DFT results

Calculations on antisite carbon on the silicon sublattice (C_{Si}) in zinc-blende silicon carbide (3C polytype, charge 0, Td symmetry, local vibrational mode: the highest of 2, mostly of atoms other than the defect's C, in a phonon gap) with DFT-r2SCAN yield a fraction of the mode's kinetic energy on one C atom 1.68 Å from the defect C (largest among 4 such atoms) of 0.19, a fraction of the mode's kinetic energy on one C atom 1.68 Å from the defect C (2nd largest among 4 such atoms) of 0.15, a 3rd largest fractional contribution to the kinetic energy of the mode among the 4 carbon atoms 1.68 Å from the defect's carbon atom of 0.15 and a fraction of the mode's kinetic energy on one C atom 1.68 Å from the defect C (4th largest among 4 such atoms) of 0.14. With transition-state theory on optB88-vdW//r2SCAN+rVV10, we obtain for the reaction [Cl]* + Ru(EtCp)2 → EtCp* + [Cl]Ru(EtCp) (Ru(EtCp)2 = bis(ethylcyclopentadienyl)ruthenium) at a full inhibitor layer of dichlorodimethylsilane (bound by SiMe2Cl2 → SiC2H6Cl* + Cl*; 1.7 per nm²), less one molecule per cell, on bare TiN(100) (1.78 nm² cell, gas at 10 Pa) (remark: not checked against measurements; with estimated vibrations) a lg(k/s⁻¹) for the reaction starting from the adsorbed state, 250 °C of -6.4. With rev-vdW-DF2//r2SCAN+rVV10, we obtain for the etch step (*O)SiF3 + CH2F2(g) → *OCH2F + SiF4(g) (CH2F2 breaking the last Si-O back bond; once the site has reacted with 2 HF) on amorphous SiO2 with 4.1 OH per nm² (at the Si that starts bonded to F at 1.56, F at 1.57, F at 1.57 and O at 1.60 Å, whose 1.60 Å bond breaks, 1.45 nm² cell) (remark: not checked against measurements; a better way to the gas may need less; one patch of a glass that a learned potential made; one site of one small amorphous model; the surface is metastable, as it has a lower form) a desorption energy of the gas-phase product of 0.28 eV. With rev-vdW-DF2//r2SCAN+rVV10, we obtain for Cl-covered Ag(100) at a coverage of 0.8 Cl atoms/nm², starting from the clean surface (1.33 nm² cell) (remark: r2SCAN+rVV10 missed its lab check on level shifts) a Φ of 4.77 eV and a ΔΦ relative to the unmodified surface of 0.24 eV. Calculations on the gas-phase dissociative ionization e⁻ + S(OH)(OEt) → S(OH)⁺ + OEt + 2 e⁻ with B2GP-PLYP-D3(BJ)//ωB97X-D3(BJ) (remark: not checked against measurements; a structure keeps a stray imaginary mode) yield a thermodynamic threshold energy at 0 K of 12.04 eV. Calculations on aqueous [Sc(C2O4)(H2O)5]⁺ (capped trigonal prismatic, singlet, ligand bound by 2 carboxyl O; ligand, in any protonation state: oxalate) with ωB97M-V/SMD//B3LYP-D4 with no outer waters yield an E(HOMO) of -9.988 eV, an energy of the lowest unoccupied molecular orbital (which may be diffuse) of 0.405 eV, an implicit-solvent free energy of solvation of -565.3 kJ mol⁻¹ and a dipole moment μ about the centre of mass of 32.53 D. With DFT-PBEsol, we obtain for the band of the Si-H stretch of SiH bonded to three Si (one mode per cell) at the reacting site before the step Si-H* + Si(nPr)(OMe)3 → Si-Si(nPr)(OMe)2* + MeOH on H-terminated Si(100)-(2×1) (one H per dimer atom) (1.2 nm² cell) (remark: not checked against measurements; rough, from few k-points) a sum of the two in-plane components of the infrared intensity per cell of 19 km/mol. With LAK on r2SCAN geometries, we obtain for an O atom (bonded to 1 Ga and 2 Zn; 3.73 Å from the defect) at an O vacancy (charge +2; the missing O was bonded to 2 In and 1 Zn; nearest metals In at 2.2 Å, In at 2.4 Å, Zn at 2.6 Å, Zn at 3.7 Å and Zn at 3.7 Å) in amorphous InGaZnO4 of low density (5.53 g/cm³) (remark: such values missed their lab check; a learned potential made the glass) a ¹⁷O C_Q of 4.76 MHz. Calculations on an O atom (bonded to C, and to Hf of the surface) of intact adsorbed acetylacetone (enol) on monoclinic HfO2 (-111) surface after fluorination (18.3 × 10¹⁴ F atoms/cm²) (coverage 0.76 per nm²) with r2SCAN ΔSCF on r2SCAN+rVV10 geometries (remark: not checked against measurements; the surface is metastable, as it has a lower form; a bond of the surface opens) yield a ΔE_B(O 1s) vs. C-bound O in Hacac(g) of 2.45 eV, an initial-state part of the O 1s shift (relative to O bonded to C in gaseous Hacac) of 3.59 eV and a final-state (screening) part of the O 1s shift (relative to O bonded to C in gaseous Hacac) of -1.14 eV. With r2SCAN+rVV10, we obtain for one Al atom on free-standing graphene with a single C vacancy, at 6% biaxial tension (where it lands) (remark: this method missed its lab check) a distance of the atom from the monolayer mid-plane of 0.01 Å. Calculations on the (0001) surface of GaN, three quarters of its topmost gallium atoms capped by NH2 and the remainder by NH3, after exchanging 1.0 NH2 per square nanometer for fluorine (1.05 nm² cell) with RPBE//r2SCAN+rVV10 (remark: the polar slab has an unscreened field) yield a modification-induced vacuum level shift, measured against the potential deep inside the slab of 0.19 eV. With LC-ωPBE-D3(BJ)/SMD//B3LYP-D4, we obtain for the aqueous cleavage of the Si-O bond of Si(CH3)2-O in the ring Si(CH3)2O(SiH2O)2 (a cluster model of a low-k organosilicate) by F⁻ (3 further explicit waters, etchant at 1 mol/L, associative path) (remark: this method missed its lab check) a maximum Gibbs energy rise from the reactants or any minimum to a later transition state at 25 °C of 74.7 kJ mol⁻¹ and a log10 of the Eyring rate constant per bond (s⁻¹) at 25 °C and 1 M etchant of -0.3. Calculations on a Zn atom (bonded to 4 O; 2.59 Å from the defect) at interstitial H (charge -1; as a hydroxyl; nearest metals Ga at 2.3 Å, Zn at 2.4 Å, Zn at 2.5 Å, Zn at 2.6 Å and Zn at 2.6 Å) in amorphous In-Ga-Zn oxide (In:Ga:Zn = 1:3:6) with DFT-r2SCAN (remark: such values missed their lab check; a learned potential made the glass; metals trap two of the electrons, and in HSE06 such forms are almost never as stable as charge +1; includes a lasting rearrangement of the glass) yield a ⁶⁷Zn quadrupole coupling constant (C_Q) of 21.0 MHz and an EFG asymmetry parameter η of 0.56. With r2SCAN+rVV10, we obtain for Sc-substituted wurtzite AlN (4.17% cation-site substitution) (stress-free, one quasi-random Al46Sc2N48 cell, single domain) a frozen-ion piezoelectric stress coefficient e33 of -0.45 C/m2, an internal-strain part of the piezoelectric stress constant e33 of 2.05 C/m2 and a frozen-ion elastic constant C33 of 458 GPa. Calculations on the gas-phase electron-impact dissociative ionization C3F3 + e⁻ → C2F⁺ + CF2 + 2e⁻ (parent molecule: trifluoropropargyl radical) with ωB97M-V//ωB97X-D3(BJ) (remark: not checked against measurements) yield a thermodynamic threshold energy at 0 K of 14.94 eV. Calculations on the first transition state in the aqueous cleavage of the Si-O bond of Si(OH)2-O in the ring Si(OH)2O(SiH2O) (a cluster model of strained SiO2) by F⁻ (3 further explicit waters, etchant at 1 mol/L, associative path; at this point: Si-F forms) with ωB97M-V/SMD//B3LYP-D4 yield a Si–O(leaving group) Wiberg bond index of 0.64, an IAO net charge q(Si) of the central atom of 1.90 e, an IAO-derived partial atomic charge on the O being displaced of -1.04 e and a Wiberg bond order (WBO) of the forming silicon–fluorine bond of 0.12. With r2SCAN ΔSCF, we obtain for an O atom (neighbours Zn at 2.01 Å (which has 4 O), Zn at 2.02 Å (4 O), In at 2.07 Å (4 O), Zn at 2.13 Å (5 O); 2.55 Å from the defect) at an O vacancy (charge 0; the missing O was bonded to 3 In and 2 Zn; nearest metals In at 1.5 Å, Zn at 2.2 Å, Zn at 2.3 Å, In at 2.6 Å and In at 2.6 Å) in In-Zn-O in the amorphous phase (In:Zn at. ratio 1:5) (remark: not checked against measurements; a learned potential made the glass) an O 1s BE shift vs. mean O BE of the defect-free film of 0.32 eV. With PBE0-D3(BJ)//ωB97X-D3(BJ), we obtain for an intermediate of the gas-phase ligand exchange TiCpCl3 + Al(CH3)3 → Ti(CH3)CpCl2 + Al(CH3)2Cl (singlet, with both the old and the new bonds) (remark: not checked against measurements) a ΔH(298 K) relative to separated reactants of -6.2 kJ mol⁻¹. With DFT-r2SCAN, we obtain for an O atom (bonded to 2 In and 1 Ga; 3.64 Å from the defect) at an O vacancy holding one H (charge +1; as H on metal; the missing O was bonded to 4 In; nearest metals In at 1.9 Å, In at 2.3 Å, In at 2.3 Å, In at 2.4 Å and In at 3.8 Å) in a-In–Ga–Zn–O with cation ratio In:Ga:Zn = 5:1:6 (remark: such values missed their lab check; a learned potential made the glass) a ¹⁷O C_Q of 3.74 MHz and an EFG asymmetry parameter η of 0.34. Calculations on the reaction CCC(C)CCHCO* → CHCC(C)CC* + CO* on Ru(10-11) with r2SCAN+rVV10//rev-vdW-DF2 (remark: the same calculation in rev-vdW-DF2 missed its lab check) yield an activation energy from the adsorbed reactant of 0.76 eV. Calculations on the aqueous cleavage of the Ge-Ge bond of GeH(GeH3)F-GeH3 (a cluster model of germanium) by HF2⁻ (3 further explicit waters, etchant at 1 mol/L, associative path) with ωB97M-V/SMD//B3LYP-D4 (remark: this method missed its lab check; ωB97M-V's barriers for Ge and SiGe are far above those from measured etch rates) yield a gas-phase electronic contribution to the activation free energy at 25 °C of 62.1 kJ mol⁻¹, a contribution of implicit solvation to the free energy of activation at 25 °C of 38.8 kJ mol⁻¹, a ΔZPE‡ at 25 °C of -9.5 kJ mol⁻¹, a thermal enthalpy correction to ΔG‡ (excluding ZPE) at 25 °C of 4.3 kJ mol⁻¹ and a −TΔS‡ at 25 °C of 41.8 kJ mol⁻¹. With scalar-relativistic PBE0, we obtain for the He + Ne system (two neutral atoms in free space) (lowest electronic state found, relative to the separate atoms) (remark: the same calculation in r2SCAN missed its lab check on noble gases' repulsion below 80 eV) a V(r = 0.05 Å) of 4238.1 eV, a V(r = 0.07 Å) of 2733.0 eV, a V(r = 0.1 Å) of 1661.3 eV, a V(r = 0.125 Å) of 1185.4 eV, a V(r = 0.15 Å) of 880.1 eV and a V(r = 0.2 Å) of 521.1 eV. Calculations on gaseous Ru(CO)4(CNMe) (name: tetracarbonyl(methyl isocyanide)ruthenium) with B2GP-PLYP-D3(BJ)//ωB97X-D3(BJ) (remark: not checked against measurements) yield a vertical ionization energy of 8.01 eV, an adiabatic ionisation potential (AIP) of 7.09 eV, an adiabatic electron affinity (anion is a weakly bound complex of fragments) of 0.66 eV and an anion vertical detachment energy (anion consists of loosely bound fragments) of 2.93 eV. With r2SCAN-D4/SMD//B3LYP-D4, we obtain for the aqueous oxidation of the Si-Si bond of SiH2-SiH2 in the ring SiH2(SiH2)3 (a cluster model of amorphous silicon) by H2O2 (3 further explicit waters, etchant at 1 mol/L, one-step oxidation) (remark: this method missed its lab check; the change with temperature is unreliable) a log10 of the Eyring rate constant per bond (s⁻¹) at 80 °C and 1 M etchant of 1.6. With LAK on r2SCAN geometries, we obtain for an In atom (bonded to 6 O at 2.08 to 2.33 Å) in a-In–Ga–Zn–O with cation ratio In:Ga:Zn = 10:1:1 (defect-free, quenched sample 1) (remark: such values missed their lab check, which had only other elements; a learned potential made the glass) a C_Q (e²qQ/h) of ¹¹⁵In of -242 MHz. With PBEsol on rescaled r2SCAN geometries, we obtain for a free-standing [100] nanowire (d = 0.75 nm) of molybdenum (Mo) [Im-3m, #229] (9 atoms per repeat, 300 K, current along the wire) (remark: not checked against measurements; functionals differ widely on its moments) a Sharvin conductance of 14.8 G₀, a ballistic Landauer conductance per cross-sectional area G/A of 2.61 ×10¹⁵ S/m², a bulk-normalized ballistic conductance per area of 1.99 and a σ/σ_bulk in the constant relaxation time approximation with τ = τ_bulk of 1.42. Calculations on the reaction MoOF4 → MoF4* + O* on clean tungsten (110) surface (1.13 nm² cell, gas at 10 Pa) with transition-state theory on optB88-vdW//r2SCAN+rVV10 (remark: r2SCAN+rVV10 missed its lab check on sticking probabilities; a higher saddle may lie on the way; the adsorbed molecule has a nearly broken bond) yield a lg(k/s⁻¹) for the reaction starting from the adsorbed state, 250 °C of 12.5. With r2SCAN on r2SCAN+rVV10 geometries, we obtain for an In atom (in C2H6In; bonded to 2 C, and to 2 Ni and 2 Al of the surface) of reacted InMe3 (split into C2H6In (on Al and Ni) and CH3 (on Al and Ni)) on pristine NiAl (110) facet (coverage 1.08 per nm²) (remark: other products may be lower) a net Bader charge of the indium atom in the ground state of 0.82 e, a Bader charge on In in the core-hole state, including the charge of the hole of 0.84 e and a change in adsorbate Bader electron population from the ground state to the core-hole state (overestimates electron transfer) of 0.93. Calculations on N in place of O at the 180° domain wall on (010) in polar orthorhombic (Pca21) Hf0.5Zr0.5O2 (with the tetragonal pattern reversed and the polar layers in register, which is locally Pbca, cations ordered in planes that alternate along c, charge -1, defect at (0.25, 0.75, 0.25) of the non-polar parent's cell, 3-fold O site, one defect per 53 Å² of wall, wall moving with oxygen crossing the cation plane) with r2SCAN+rVV10 (remark: not checked against measurements; uncorrected for its images' field, which can attract the wall) yield an E_b (wall step through the defect, easier direction) of 0.740 eV, a ΔE‡ of the domain-wall step through the defect, harder direction of 0.789 eV, an E_a for domain-wall motion past the defect (overall, easy direction) of 0.789 eV and an E_a for domain-wall motion past the defect (overall, hard direction) of 0.818 eV. With dielectric-dependent r2SCAN hybrid on r2SCAN geometries, we obtain for the Frank partial at the edge of an interstitial-type faulted loop in boron phosphide (BP) [F-43m, #216] (Burgers vector 1/3⟨111⟩, line along ⟨110⟩, fault plane (111), lowest core structure found, dipole array with cores 16 Å apart) (remark: not checked against measurements; the cell has little or no gap, so it may not be converged) a total energy per unit length of dislocation line, E_core + E_el + E_SF, B/P core average of 2.290 eV/Å. Calculations on bis(ethylcyclopentadienyl)ruthenium adsorbed on AlN(0001) with 3/4 ML NH2 and 1/4 ML NH3 on the top-layer Al atoms (1.00 nm² cell) with rev-vdW-DF2//r2SCAN+rVV10 (remark: not checked against measurements; crowded by its periodic images; the polar slab has an unscreened field) yield a molecular adsorption energy, E(surface + molecule) − E(surface) − E(molecule) of -0.71 eV. Calculations on B-substituted wurtzite AlN (8.33% cation-site substitution) ((0001) film at -2% biaxial strain, one quasi-random Al44B4N48 cell) with HSE06 on r2SCAN+rVV10 geometries (remark: this method missed its lab check) yield a calculated energy band gap (counting any defect levels) of 6.0 eV.